First-principles data

At the HSE06 level, TaNbO5 (Pnma, orthorhombic) shows a computed energy gap of 3.8 eV.
At the HSE06 level, ordered GaSb0.75As0.25 (I-42m, tetragonal) shows a computed energy gap of 0.9 eV. In experiments on GaSb0.75As0.25 (alloy, F-43m), the band gap is 0.68 eV (polycrystal, 300 K, optical).
At the r2SCAN level, Sr4La5In5Ta2O24 (P-1) shows a computed energy gap of 3.7 eV.
According to r2SCAN, Hf7O13(CO3) (P21, monoclinic) has a computed energy gap of 4.7 eV.